Computed values

compound & case & method & remark & result \\
\hline
chalcopyrite-type zinc silicon diphosphide & $\mathrm{Fe_{Si}}$, 1-in-8 replacement & PBEsol & - & substitution energy 1.51 eV \\
Pd2AsTe & (11-20) film, about 8 Å thick, with Se for the outermost Te & TM & doubtful & density of states within about 0.2 eV of the Fermi energy 0.437 states/eV per atom \\